Relaxed structures from a DFT study of Mg on W's site at the 1/2⟨111⟩ edge dislocation in W (Im-3m)

They can include metastable forms and reference structures, such as a clean host or a free molecule. Learned potentials proposed many of the starting structures, and made any amorphous part.

The defect in the dipole's cell (MgW608), relaxed in PBEsol with the first 431 atoms held:
609
Lattice="39.8148 0 0 0.4843 31.2347 -2.5757 0 0 7.7272" pbc="T T T"
W 19.298 15.622 -1.289
W 0.711 15.689 -1.291
W 3.355 15.82 -1.294
W 16.659 15.759 -1.286
W 6.01 15.929 -1.294
W 14.012 15.882 -1.284
W 8.679 15.984 -1.291
W 11.351 15.967 -1.287
W 0.592 20.234 -1.29
W 3.272 20.339 -1.292
W 16.762 20.297 -1.286
W 5.967 20.417 -1.292
W 11.377 20.444 -1.288
W 14.076 20.389 -1.286
W 8.672 20.455 -1.29
W 3.152 24.807 -1.289
W 16.925 24.777 -1.291
W 5.909 24.88 -1.291
W 8.663 24.918 -1.29
W 11.415 24.911 -1.289
W 14.168 24.861 -1.289
W 40.011 29.091 -1.287
W 3.028 29.21 -1.289
W 17.08 29.177 -1.29
W 5.849 29.31 -1.29
W 14.257 29.289 -1.29
W 8.653 29.368 -1.291
W 11.45 29.361 -1.29
W 5.374 9.097 -0.057
W 7.901 9.272 -0.063
W 0.574 0.068 -0.001
W 17.627 0.074 -0.002
W 3.426 0.197 -0.001
W 14.772 0.211 -0.003
W 6.273 0.311 -0.003
W 11.928 0.324 0
W 9.102 0.365 -0.002
W 26.237 4.12 -0.001
W 29.012 4.095 0
W 31.789 4.123 0.001
W 23.455 4.192 0
W 34.573 4.195 0
W 20.657 4.295 0.002
W 37.372 4.295 -0.003
W 0.37 4.408 -0.006
W 17.84 4.415 0.005
W 3.21 4.536 -0.01
W 14.991 4.553 0.006
W 6.105 4.687 -0.01
W 12.079 4.715 -0.001
W 9.093 4.819 0
W 23.569 8.638 -0.002
W 26.292 8.576 -0.002
W 29.019 8.553 -0.001
W 31.748 8.574 0.001
W 34.474 8.634 0.002
W 20.855 8.729 0.001
W 37.193 8.722 -0.002
W 18.154 8.838 0.008
W 39.901 8.827 -0.008
W 2.76 8.949 -0.023
W 15.489 8.968 0.026
W 10.375 9.293 0.041
W 29.024 13.022 -0.001
W 31.713 13.048 0.002
W 23.664 13.137 -0.005
W 26.338 13.055 -0.004
W 34.39 13.124 0.003
W 37.052 13.234 0.002
W 21.007 13.252 -0.003
W 18.364 13.384 -0.001
W 39.701 13.363 0
W 2.523 13.502 -0.004
W 15.731 13.528 0.002
W 5.157 13.643 -0.005
W 7.801 13.742 -0.004
W 13.098 13.666 0.002
W 10.452 13.753 0
W 18.472 17.949 0.001
W 39.592 17.923 -0.003
W 2.43 18.047 -0.005
W 5.097 18.148 -0.005
W 15.82 18.071 0.002
W 7.779 18.21 -0.003
W 10.468 18.217 0
W 13.151 18.166 0.002
W 18.644 22.481 -0.005
W 2.308 22.552 -0.002
W 5.031 22.632 -0.004
W 15.933 22.578 -0.001
W 7.758 22.681 -0.003
W 10.486 22.687 -0.001
W 13.212 22.651 0
W 18.875 26.91 -0.005
W 2.158 26.983 0
W 16.072 27.02 -0.002
W 4.952 27.076 -0.002
W 7.733 27.134 -0.003
W 10.508 27.145 -0.002
W 13.285 27.104 -0.001
W 38.972 31.217 -0.001
W 12.895 9.13 0.063
W 7.845 6.914 1.249
W 22.458 2.027 1.288
W 36.509 2.071 1.286
W 19.623 2.152 1.289
W 39.346 2.193 1.285
W 2.385 2.325 1.284
W 16.77 2.29 1.288
W 13.895 2.44 1.286
W 5.261 2.468 1.286
W 8.141 2.579 1.282
W 11.014 2.568 1.288
W 28.098 6.325 1.287
W 30.85 6.332 1.288
W 22.591 6.436 1.289
W 25.346 6.362 1.287
W 33.605 6.383 1.288
W 19.829 6.534 1.292
W 36.365 6.465 1.286
W 17.058 6.646 1.3
W 39.13 6.564 1.281
W 2.091 6.674 1.271
W 4.908 6.789 1.259
W 14.248 6.765 1.31
W 11.331 6.902 1.325
W 25.418 10.831 1.284
W 28.12 10.79 1.286
W 30.826 10.796 1.288
W 33.528 10.847 1.29
W 22.728 10.913 1.284
W 36.219 10.936 1.29
W 20.054 11.022 1.287
W 38.894 11.047 1.287
W 17.401 11.149 1.293
W 1.731 11.175 1.279
W 4.355 11.326 1.27
W 14.775 11.3 1.302
W 6.958 11.479 1.267
W 9.565 11.543 1.288
W 12.173 11.461 1.306
W 22.818 15.442 1.283
W 36.124 15.464 1.291
W 20.178 15.576 1.285
W 38.766 15.598 1.287
W 1.592 15.734 1.284
W 17.539 15.714 1.289
W 14.896 15.844 1.292
W 4.239 15.86 1.281
W 12.24 15.945 1.29
W 6.899 15.955 1.283
W 9.57 15.986 1.287
W 1.483 20.271 1.284
W 17.653 20.261 1.288
W 4.169 20.369 1.283
W 6.868 20.435 1.285
W 12.278 20.431 1.289
W 14.973 20.361 1.29
W 9.574 20.457 1.287
W 1.309 24.746 1.289
W 17.845 24.745 1.283
W 4.072 24.835 1.286
W 15.086 24.836 1.286
W 6.828 24.898 1.285
W 9.58 24.921 1.286
W 12.332 24.899 1.287
W 1.141 29.131 1.288
W 18.025 29.135 1.285
W 3.97 29.246 1.286
W 6.786 29.336 1.285
W 12.383 29.343 1.285
W 15.196 29.255 1.286
W 9.586 29.374 1.285
W 3.644 8.994 2.544
W 6.228 9.16 2.504
W 8.746 9.3 2.54
W 18.579 0.028 2.575
W 1.525 0.112 2.575
W 4.377 0.238 2.574
W 15.724 0.166 2.573
W 7.218 0.338 2.571
W 12.874 0.291 2.574
W 10.042 0.362 2.574
W 27.163 4.106 2.575
W 29.937 4.099 2.576
W 32.716 4.143 2.576
W 24.384 4.164 2.575
W 35.505 4.226 2.575
W 21.591 4.258 2.577
W 38.308 4.331 2.572
W 1.313 4.449 2.568
W 18.781 4.373 2.579
W 15.946 4.505 2.583
W 4.167 4.583 2.566
W 7.089 4.737 2.574
W 13.058 4.661 2.581
W 10.076 4.81 2.566
W 24.476 8.614 2.573
W 27.2 8.563 2.574
W 29.928 8.555 2.576
W 32.656 8.59 2.577
W 21.758 8.696 2.575
W 35.381 8.661 2.577
W 19.052 8.8 2.581
W 38.098 8.755 2.572
W 0.982 8.865 2.564
W 16.375 8.921 2.593
W 13.754 9.07 2.625
W 11.222 9.255 2.642
W 27.232 13.038 2.573
W 29.921 13.024 2.576
W 24.554 13.105 2.571
W 32.607 13.068 2.578
W 21.891 13.211 2.572
W 35.28 13.158 2.579
W 19.244 13.339 2.574
W 37.936 13.276 2.577
W 0.766 13.408 2.574
W 16.608 13.479 2.577
W 3.401 13.55 2.571
W 13.976 13.623 2.578
W 6.037 13.683 2.571
W 11.336 13.732 2.577
W 8.685 13.758 2.573
W 19.353 17.905 2.576
W 0.66 17.966 2.572
W 16.705 18.033 2.577
W 3.317 18.084 2.57
W 14.043 18.138 2.578
W 5.99 18.174 2.571
W 8.675 18.219 2.573
W 11.364 18.205 2.576
W 0.498 22.487 2.577
W 16.838 22.548 2.574
W 3.215 22.581 2.572
W 14.12 22.63 2.576
W 5.939 22.653 2.572
W 8.667 22.688 2.573
W 11.395 22.68 2.575
W 3.09 27.016 2.574
W 17.005 26.986 2.572
W 5.88 27.1 2.573
W 8.658 27.144 2.573
W 11.433 27.137 2.574
W 14.212 27.08 2.574
W 20.015 31.216 2.575
W 3.022 6.712 3.841
W 5.87 6.835 3.829
W 5.223 11.382 3.842
W 7.826 11.514 3.846
W 20.57 2.109 3.864
W 37.454 2.111 3.861
W 0.48 2.236 3.86
W 17.724 2.243 3.864
W 3.342 2.372 3.86
W 14.856 2.39 3.862
W 6.223 2.512 3.862
W 11.973 2.532 3.86
W 9.099 2.584 3.859
W 26.263 6.345 3.862
W 29.015 6.322 3.863
W 31.768 6.345 3.864
W 23.51 6.408 3.863
W 34.524 6.407 3.863
W 20.75 6.499 3.866
W 37.286 6.497 3.86
W 0.238 6.599 3.854
W 17.984 6.607 3.872
W 15.193 6.724 3.884
W 8.96 6.919 3.85
W 12.319 6.864 3.899
W 26.318 10.813 3.861
W 29.022 10.786 3.862
W 31.728 10.808 3.864
W 23.624 10.882 3.859
W 34.427 10.874 3.866
W 20.943 10.983 3.861
W 37.113 10.971 3.865
W 18.283 11.105 3.866
W 39.78 11.088 3.86
W 2.609 11.222 3.852
W 15.648 11.246 3.874
W 13.041 11.413 3.883
W 10.437 11.53 3.874
W 21.058 15.53 3.86
W 37.005 15.508 3.865
W 39.646 15.643 3.862
W 18.419 15.668 3.863
W 2.473 15.778 3.858
W 15.778 15.802 3.867
W 5.124 15.897 3.857
W 13.127 15.916 3.867
W 7.788 15.974 3.86
W 10.46 15.981 3.864
W 18.542 20.222 3.863
W 2.377 20.306 3.859
W 15.868 20.331 3.865
W 5.068 20.395 3.859
W 7.77 20.447 3.861
W 13.178 20.412 3.865
W 10.476 20.453 3.863
W 2.231 24.778 3.863
W 16.005 24.808 3.861
W 4.99 24.859 3.861
W 7.746 24.911 3.861
W 10.498 24.919 3.862
W 13.25 24.882 3.862
W 18.971 29.092 3.86
W 2.086 29.171 3.863
W 16.137 29.217 3.861
W 4.91 29.28 3.861
W 13.319 29.319 3.861
W 7.72 29.356 3.861
W 10.518 29.371 3.861
W 16.676 0.12 5.149
W 5.325 0.277 5.149
W 13.822 0.253 5.149
W 8.161 0.356 5.148
W 36.438 4.259 5.149
W 39.246 4.369 5.146
W 2.259 4.491 5.142
W 5.133 4.634 5.141
W 11.078 4.768 5.137
W 25.384 8.593 5.149
W 39.001 8.79 5.146
W 1.873 8.905 5.135
W 4.513 9.043 5.108
W 7.064 9.223 5.073
W 28.128 13.027 5.149
W 25.445 13.078 5.147
W 22.777 13.173 5.147
W 20.125 13.295 5.148
W 1.645 13.455 5.149
W 4.278 13.598 5.146
W 6.918 13.717 5.147
W 38.711 17.879 5.149
W 1.544 18.008 5.147
W 4.206 18.118 5.146
W 6.884 18.195 5.147
W 17.742 22.515 5.148
W 4.122 22.608 5.147
W 6.848 22.669 5.148
W 17.939 26.949 5.147
W 6.806 27.119 5.148
W 9.583 27.148 5.149
W 15.141 27.052 5.149
W 39.438 0.025 5.15
W 2.475 0.155 5.151
W 10.984 0.347 5.151
W 25.311 4.14 5.151
W 28.088 4.098 5.151
W 30.863 4.108 5.152
W 22.524 4.224 5.152
W 33.644 4.167 5.151
W 19.72 4.334 5.154
W 16.896 4.459 5.158
W 14.028 4.606 5.156
W 8.095 4.783 5.159
W 28.11 8.556 5.15
W 30.838 8.562 5.152
W 33.565 8.611 5.153
W 22.663 8.666 5.15
W 36.287 8.69 5.151
W 19.952 8.763 5.154
W 17.263 8.878 5.163
W 14.616 9.017 5.187
W 12.057 9.2 5.225
W 9.556 9.3 5.156
W 30.817 13.033 5.152
W 33.499 13.094 5.154
W 36.167 13.195 5.154
W 38.819 13.319 5.152
W 17.486 13.431 5.151
W 14.854 13.577 5.154
W 12.218 13.703 5.154
W 9.568 13.762 5.15
W 20.233 17.86 5.15
W 17.589 17.992 5.153
W 14.932 18.106 5.154
W 9.572 18.221 5.15
W 12.259 18.189 5.153
W 1.403 22.52 5.151
W 15.027 22.606 5.151
W 9.577 22.69 5.15
W 12.304 22.668 5.151
W 1.223 26.947 5.152
W 4.022 27.047 5.15
W 12.358 27.123 5.15
W 20.968 31.17 5.151
W 38.021 31.173 5.15
W 35.567 2.032 6.438
W 21.515 2.067 6.44
W 18.675 2.197 6.44
W 38.399 2.151 6.436
W 1.431 2.28 6.436
W 15.814 2.339 6.439
W 4.301 2.42 6.437
W 12.933 2.49 6.436
W 7.182 2.55 6.436
W 10.057 2.582 6.439
W 27.181 6.332 6.438
W 29.933 6.325 6.439
W 24.428 6.383 6.439
W 32.686 6.362 6.44
W 35.444 6.435 6.438
W 21.671 6.467 6.441
W 38.208 6.53 6.435
W 1.163 6.636 6.426
W 18.907 6.569 6.446
W 3.961 6.749 6.413
W 6.849 6.882 6.393
W 27.219 10.799 6.437
W 29.924 10.788 6.439
W 32.629 10.825 6.441
W 21.835 10.947 6.436
W 24.52 10.855 6.435
W 35.324 10.903 6.442
W 38.005 11.008 6.439
W 0.849 11.131 6.433
W 19.167 11.063 6.44
W 16.523 11.196 6.447
W 3.483 11.273 6.424
W 6.089 11.435 6.417
W 8.694 11.537 6.429
W 21.938 15.485 6.435
W 37.886 15.553 6.44
W 16.128 6.685 6.456
W 13.293 6.811 6.466
W 10.273 6.922 6.451
W 13.906 11.357 6.457
W 11.304 11.501 6.455
W 28.19 24.274 -1.369
W 27.295 19.746 -1.306
W 29.905 19.697 -1.28
W 32.513 19.801 -1.265
W 24.695 19.895 -1.308
W 22.075 20.048 -1.298
W 35.119 19.964 -1.274
W 37.751 20.109 -1.284
W 19.43 20.181 -1.29
W 25.269 24.439 -1.323
W 34.642 24.49 -1.268
W 22.456 24.558 -1.305
W 37.436 24.605 -1.275
W 0.389 24.713 -1.285
W 19.686 24.673 -1.297
W 28.524 28.657 -1.297
W 31.41 28.679 -1.283
W 25.652 28.761 -1.29
W 34.294 28.82 -1.284
W 22.77 28.911 -1.292
W 19.917 29.048 -1.291
W 37.164 28.963 -1.285
W 31.759 24.363 -1.237
W 26.553 22.065 -0.068
W 26.379 17.541 -0.005
W 29.029 17.479 -0.001
W 31.681 17.52 0.002
W 34.321 17.64 0.003
W 23.743 17.669 -0.005
W 21.112 17.813 -0.002
W 36.954 17.784 0.001
W 29.05 21.925 -0.014
W 23.983 22.227 -0.034
W 34.097 22.188 0.039
W 36.729 22.335 0.015
W 21.333 22.365 -0.013
W 39.413 22.451 0.004
W 27.493 26.472 0.005
W 30.527 26.507 -0.04
W 33.47 26.606 0.013
W 24.543 26.651 -0.013
W 21.691 26.787 -0.009
W 36.338 26.75 0.009
W 39.166 26.873 0.003
W 27.608 30.896 -0.002
W 30.433 30.88 0.003
W 24.766 30.997 0
W 33.266 30.96 0
W 21.916 31.127 0
W 36.119 31.087 -0.001
W 31.548 22.012 0.071
W 25.277 1.925 1.287
W 28.079 1.872 1.289
W 30.874 1.886 1.288
W 33.685 1.962 1.289
W 25.469 15.329 1.282
W 28.135 15.262 1.284
W 30.808 15.267 1.29
W 33.473 15.343 1.293
W 28.163 19.714 1.271
W 30.78 19.721 1.306
W 25.561 19.836 1.266
W 33.382 19.851 1.309
W 22.951 19.999 1.275
W 35.994 20.014 1.298
W 20.314 20.138 1.284
W 38.634 20.152 1.289
Mg 29.494 24.322 1.286
W 26.212 24.387 1.252
W 32.759 24.396 1.323
W 23.391 24.521 1.264
W 35.575 24.529 1.309
W 20.606 24.636 1.278
W 38.36 24.643 1.295
W 26.603 28.724 1.278
W 29.49 28.658 1.289
W 32.378 28.729 1.298
W 23.727 28.864 1.284
W 35.253 28.87 1.291
W 20.866 29.003 1.285
W 38.115 29.006 1.289
W 27.393 22 2.507
W 24.849 22.175 2.533
W 27.262 17.511 2.572
W 29.914 17.481 2.576
W 24.622 17.623 2.57
W 32.564 17.553 2.579
W 35.199 17.687 2.579
W 21.99 17.766 2.573
W 37.833 17.832 2.575
W 29.888 21.927 2.6
W 32.389 22.079 2.642
W 34.965 22.24 2.606
W 22.223 22.323 2.558
W 19.544 22.442 2.569
W 37.621 22.376 2.585
W 28.451 26.502 2.617
W 31.483 26.477 2.572
W 25.505 26.599 2.563
W 22.637 26.743 2.565
W 34.432 26.659 2.588
W 37.283 26.793 2.582
W 19.81 26.871 2.57
W 40.103 26.911 2.578
W 28.551 30.879 2.574
W 31.375 30.899 2.579
W 25.719 30.955 2.576
W 34.219 31.002 2.576
W 22.867 31.083 2.576
W 37.07 31.13 2.574
W 26.43 19.788 3.841
W 23.825 19.949 3.848
W 27.214 24.356 3.813
W 24.325 24.481 3.842
W 21.53 24.598 3.848
W 26.212 1.902 3.863
W 29.01 1.869 3.864
W 31.809 1.905 3.864
W 23.399 1.991 3.863
W 34.623 1.994 3.864
W 26.357 15.301 3.857
W 29.026 15.256 3.862
W 31.698 15.285 3.867
W 23.701 15.402 3.858
W 34.359 15.38 3.869
W 29.039 19.695 3.857
W 31.648 19.756 3.882
W 34.25 19.91 3.882
W 21.197 20.094 3.856
W 36.872 20.063 3.871
W 39.52 20.194 3.863
W 30.786 24.278 3.945
W 33.699 24.448 3.897
W 36.51 24.567 3.878
W 18.764 24.709 3.858
W 39.282 24.678 3.869
W 27.57 28.675 3.86
W 30.455 28.659 3.874
W 24.686 28.814 3.86
W 33.328 28.767 3.866
W 36.211 28.917 3.867
W 21.818 28.958 3.86
W 39.063 29.049 3.865
W 28.145 17.49 5.149
W 25.5 17.581 5.146
W 22.867 17.719 5.147
W 28.229 21.941 5.085
W 25.71 22.124 5.096
W 23.107 22.277 5.127
W 20.441 22.404 5.142
W 26.477 26.54 5.148
W 23.587 26.7 5.141
W 20.749 26.83 5.144
W 30.798 17.496 5.154
W 33.443 17.595 5.155
W 36.076 17.737 5.154
W 30.712 21.95 5.224
W 33.234 22.138 5.203
W 35.844 22.29 5.172
W 38.514 22.414 5.158
W 29.489 26.391 5.152
W 32.498 26.547 5.155
W 35.388 26.707 5.161
W 38.226 26.834 5.157
W 26.661 30.928 5.152
W 29.492 30.868 5.152
W 32.323 30.932 5.152
W 23.818 31.037 5.152
W 35.168 31.043 5.15
W 27.146 1.884 6.44
W 29.94 1.873 6.44
W 32.744 1.929 6.441
W 24.337 1.958 6.438
W 27.245 15.277 6.435
W 29.917 15.258 6.44
W 32.586 15.313 6.444
W 24.584 15.363 6.433
W 35.242 15.42 6.444
